First-principles data

DFT-r2SCAN run on YScO2 (R-3m) finished: N(EF) = 0.16 per eV per atom
DFT-r2SCAN run on Ti2CoRh (Fm-3m, no. 225) finished: N(EF) = 0.66 per eV per atom
DFT-r2SCAN run on Y4CON2 (I4/mmm) finished: N(EF) = 0.023 per eV per atom
DFT-r2SCAN run on Hf3IrN (Cmcm, no. 63) finished: N(EF) = 0.38 per eV per atom
DFT-r2SCAN run on Pt5Ag6 (C2/m, no. 12) finished: N(EF) = 0.53 per eV per atom
r²SCAN+U run on Ag6NpCl12 (R-3, no. 148) finished: N(EF) = 0.26 per eV per atom
DFT-r2SCAN run on Mn2Rh5SiB2 (P4/mbm) finished: N(EF) = 0.19 per eV per atom
DFT-r2SCAN run on CaNi2CuGa4 (R-3m, no. 166) finished: N(EF) = 0.39 per eV per atom
DFT-r2SCAN run on Tb2RuGe2 (C2/m, no. 12) finished: N(EF) = 0.55 per eV per atom
DFT-r2SCAN run on YAu4Si2 (Cmmm, no. 65) finished: N(EF) = 0.28 per eV per atom
DFT-r2SCAN run on ordered Hf0.5Zr1.5Rh (P4mm, no. 99) finished: N(EF) = 0.70 per eV per atom
DFT-r2SCAN run on Y2NiIrGa4 (Amm2, no. 38) finished: N(EF) = 0.47 per eV per atom